DFT results

Within HISS, the (010) Ta6W5Mo surface (Immm) (20.4 Å film) (remark: doubtful: it includes the strain energy of another functional's geometry) is found to have a surface energy γ of 3.38 J/m².

the (100) Ag3Te surface (I4/mmm) (10.7 Å film) was studied in r²SCAN+D4+SOC (remark: doubtful: it includes the strain energy of another functional's geometry), where its surface energy γ equals 0.67 J/m².

the (10-10) SrPdGa2 surface (R-3m) (9.9 Å film) was studied in DFT-PBEsol, where its surface energy γ equals 1.06 J/m².

the (11-20) KZnP surface (P-6m2) (12.1 Å film) was studied in DFT-PBEsol, where its surface energy γ equals 0.59 J/m².

the (010) Cd3Zn2SeTe4 surface (Imm2) (6.6 Å film) was studied in MACE-MPA-0 (machine-learned potential), where its surface energy γ equals 0.21 J/m².

the (010) MnCu2Zn6 surface (C2/m) (3.8 Å film) was studied in vdW-DF-cx (remark: not the ground state; doubtful: it includes the strain energy of another functional's geometry), where its surface energy γ equals 1.82 J/m².

the (110) Y2RhPd surface (Fm-3m) (9.7 Å film) was studied in r²SCAN+SOC (remark: doubtful: it includes the strain energy of another functional's geometry), where its surface energy γ equals 1.18 J/m².

Within DFT (LDA), the (100) surface of MgZn3O4 (Cmcm) (7.8 Å film) (remark: doubtful: it includes the strain energy of another functional's geometry) is found to have a surface energy γ of 3.03 J/m².

the (100) Li2ZrO3 surface (Cmmm) (10.5 Å film) was studied in hybrid DFT (HSE06), where its surface energy γ equals 0.98 J/m².

the (100) PtTe5 surface (P2/m) (10.2 Å film) was studied in DFT-PBEsol, where its surface energy γ equals 0.30 J/m².

the (110) MoFe2Al surface (Fm-3m) (8.2 Å film) was studied in DFT (r2SCAN) (remark: not the ground state; doubtful: it includes the strain energy of another functional's geometry), where its surface energy γ equals 2.50 J/m².

Within WC, the (001) In surface (P4_132) (6.0 Å film) (remark: doubtful: it includes the strain energy of another functional's geometry) is found to have a surface energy γ of 0.43 J/m². In the lab, In (I4/mmm) shows a mean surface energy of 0.63 J/m² (generally measured just below the melting point).

Within DFT (r2SCAN), the (110) HfIrSn surface (F-43m) (11.1 Å film) is found to have a surface energy γ of 1.67 J/m².

the (11-20) Au3Zn surface (P-6m2) (8.7 Å film) was studied in DFT (LDA) (remark: doubtful: it includes the strain energy of another functional's geometry), where its surface energy γ equals 1.67 J/m².

Within hybrid DFT (HSE06), the (001) NaRuBi2O6 surface (P2_1/c) (12.0 Å film) (remark: not the ground state) is found to have a surface energy γ of 0.63 J/m².

the (100) NbPd surface (C2/m) (18.1 Å film) was studied in DFT (r2SCAN), where its surface energy γ equals 1.93 J/m².